When a Si atom (in SiH3; bonded to 3 H, and to O of the surface) of the adsorbed product of the step O-H* + SiH3(NiPr2) → O-SiH3* + HNiPr2 on amorphous InGaZnO4 surface at a coverage of 6.9 OH per nm² (coverage = 0.86/nm2) is calculated with r²SCAN ΔSCF on r²SCAN+rVV10 geometries (remark: not checked against measurements; one small patch, and a learned potential made the glass; the surface is metastable, as it has a lower form; the product may have lower forms), the Si 2p3/2 core-level shift (CLS) referenced to Si coordinated by 3 H and N in gas-phase SiH3(NiPr2) is -0.38 eV, the initial-state part of the Si 2p3/2 shift (relative to Si bonded to 3 H and N in gaseous SiH3(NiPr2)) is 0.41 eV and the final-state (screening) part of the Si 2p3/2 shift (relative to Si bonded to 3 H and N in gaseous SiH3(NiPr2)) is -0.79 eV.

When the CH3C(CH)CHC(CH2)CH3* + O* → CH3C(CH)CHC(CH)CH3* + OH* step on the (10-15) surface of Ru is calculated with rev-vdW-DF2, the dTS(C-H), breaking bond is 1.41 Å, the r(H···O) of the newly forming bond in the transition structure is 1.31 Å, the ν‡ (magnitude of the imaginary frequency, fixed slab) is 1604 cm⁻¹, the net Bader charge on the adsorbate in the activated complex is -1.38 e and the zero-point energy contribution to the forward activation barrier is -0.09 eV.

When the reaction O-H* + MoO2Cl2 → O-MoO2Cl* + HCl at a full inhibitor layer of 1,2,4-triazole (bound by triazole + OH* → C2H2N3* + H2O; 3.4 per nm²) on a-SiO2 with a surface OH coverage of 4.1 per nm² (simulation cell cross-section 1.45 nm²) is calculated with ωB97M-V//r²SCAN+rVV10 (remark: not checked against measurements; one patch of a glass that a learned potential made; the slab has a lower form), the TS energy relative to separated reactants is 1.40 eV, the activation barrier from the adsorbed state is 2.46 eV, the reaction energy from the separated reactants to the adsorbed products is 1.03 eV and the energy of the separated products relative to the separated reactants is 0.63 eV.

When BaGe (barium monogermanide) (space group #63) (r²SCAN meta-GGA geometry, axes labelled b, a, c from longest to shortest) is calculated with LAK, the ballistic conductance per unit area across the (111) plane is 0.0931 ×10¹⁵ S/m².

We ran hybrid DFT (HSE06) on the (H_i + H_i) complex in m-hafnia (net spin moment: 0 μB for charge 0, 1 μB for charge -1) (remark: one charge is never the lowest (negative U); the host also self-traps holes; such energies were too low in their lab check) and found that its vertical PL energy, valence band hole captured by the defect at q = -1 is 4.02 eV.

We ran HSE06 at r²SCAN's lattice on the (C_Si + Mg_Si) complex in β-silicon nitride (charge -2, C1 symmetry, local vibrational mode: the highest of 3 found about its light atoms, mainly a stretch of N-C) (remark: further local modes may be missing) and found that its ω_harm is 1456 cm⁻¹.

We ran rev-vdW-DF2 on a 2-atom Co cluster on Si(111), with one H on each top Si atom (lowest form found, including any reaction with the surface) (remark: the same calculation in r2SCAN+rVV10 missed its lab check; it reacts with the surface, and a lower structure may well be missing) and found that its ΔE per atom relative to bulk metal is 1.56 eV and its cluster binding energy per atom with respect to atoms in vacuum (> 0 if bound) is 3.61 eV.

We ran DFT (r2SCAN) on Ge on Rh's site at the antiphase boundary on (110) in RhAl (space group Pm-3m) (with a shift of 1/2[1-11], after sliding sideways from the ideal structure) (remark: not checked against measurements) and found that its ΔE_seg (site adjacent to the fault plane, nearest position, negative = segregation favored) is -1.481 eV.